r²SCAN+rVV10 predicts that cubic Au2ZrAl intermetallic (space group Fm-3m, cubic) has a shear modulus of 21 GPa and a Young's modulus of 61 GPa.

r2SCAN gives tetragonal ScAu2 intermetallic (space group I4/mmm, tetragonal) a shear modulus of 52 GPa and a Young's modulus of 137 GPa.

r2SCAN gives cubic hafnium silicide (HfSi31) (space group I-43m, cubic) a shear modulus of 53 GPa and a Young's modulus of 134 GPa.

r2SCAN predicts that cubic Zn16S15Cl (space group I-43m, cubic) has a shear modulus of 27 GPa and a Young's modulus of 73 GPa.